Task: estimate the rev-vdW-DF2 + harmonic transition-state theory result for inward diffusion of O at the ferromagnetic Ni(111) surface (2.1 O atoms/nm², from the lowest-energy site within 2.15 Å below the surface to the lowest-energy site at a depth of 2.15–4.3 Å).
Answer: log₁₀[k(200 °C)/s⁻¹] -5.9, log₁₀[k(300 °C)/s⁻¹] -2.7 and log₁₀[k(400 °C)/s⁻¹] -0.4

Q: What does r²SCAN-D4//ωB97X-D3(BJ) give for the gas-phase DI process e⁻ + CH<sub>3</sub>CF=CH<sub>2</sub> → 2e⁻ + CH<sub>2</sub>CFCH<sub>2</sub>⁺ + H (parent molecule: 2-fluoropropene)?
A: The thermodynamic energy threshold E<sub>thr</sub> at 0 K is 12.22 eV.

Task: estimate the r²SCAN on r²SCAN+rVV10 geometries result for a substrate-free film of 10 cation planes cut parallel to (110) from a halite-type MgO crystal (Fm-3m) (2 adsorbed HCl per face in a 2×2 cell (50 Å²)) (remark: not checked against measurements; sensitive to the arrangement of H).
Answer: absolute difference in E<sub>vac</sub> between the top and bottom surfaces 0.00 eV

Q: What does r²SCAN+rVV10 give for an N atom (bonded to 2 C and Hf, and to Hf of the surface; N-C 1.47 to 1.48 Å, N-Hf 2.30 Å, N-surface Hf 2.45 Å) of intact adsorbed Hf(NMe2)4 on surface-fluorinated (-111)-oriented monoclinic HfO<sub>2</sub> (fluorine areal density 18.3 nm⁻²) (areal coverage of 0.76 per square nanometer) (remark: the surface is metastable, as it has a lower form; a bond of the surface opens)?
A: The z − z(top heavy atom of the adsorbate-free surface) is 0.8 Å.

Q: What does a collision-limit estimate on PBE0-D3(BJ) give for the gas-phase reaction Se(nPr)2 → Se(nPr) + nPr (remark: not checked against measurements)?
A: The upper-bound log10 k(p→∞) at 200 °C, with k in s⁻¹ is -8.3, the upper-bound log10 k(p→∞) at 300 °C, with k in s⁻¹ is -3.3 and the upper-bound log10 k(p→∞) at 400 °C, with k in s⁻¹ is 0.3.

Task: estimate the TASK on r²SCAN+rVV10 geometries result for a polar Pca2_1 Hf<sub>0.5</sub>Zr<sub>0.5</sub>O<sub>2</sub>(111) slab between the (0001) faces of two ruthenium electrodes shorted together (thickness: 6 cation planes, alloy: ordered, electrodes: hcp Ru strained to the film, model: abrupt single-domain, P reference: cubic fluorite, top interface: +1/2 F per outermost cation, P direction: top to bottom) (remark: the same calculation in HSE06 missed its lab check).
Answer: electron SBH at the interface on the tail side of the polarization vector 2.04 eV, electron injection barrier at the electrode to which the polarization points 2.43 eV, p-type Schottky barrier with polarisation pointing away from the interface 3.30 eV and hole barrier Φ<sub>h</sub> at the interface with positive bound polarization charge 2.91 eV

Task: estimate the DFT-LDA result for an anti-aligned SnS<sub>2</sub>-on-GaS bilayer in the AbbA CbA registry (stacking sequence read from the bottom up, capital letters denote anions, lattice-matched by strain) (remark: not checked against measurements).
Answer: energy with respect to the AbbA BaC stacking configuration -1.48 meV per unit cell, perpendicular distance between facing atomic planes of neighbouring layers 2.885 Å, dipole potential step (upper vacuum relative to lower vacuum) -45.8 mV, interlayer shear mode of rigid layers 19.8 cm^-1 and wavenumber of the rigid-layer breathing mode 31.0 cm^-1

Q: What does rev-vdW-DF2//r²SCAN+rVV10 give for the reaction Sn* + 4 F* + Ga(NMe2)3(g) → Sn vacancy + SnF3(NMe2)(g) + GaF(NMe2)2(g) at a top Sn atom (originally bonded to 6 F) on SnF<sub>4</sub> surface with (001) orientation (simulation cell with a 1.65 nm² cross-section parallel to the surface) (remark: r2SCAN+rVV10 missed its lab check on which materials etch)?
A: The net reaction energy per atom removed is 2.84 eV.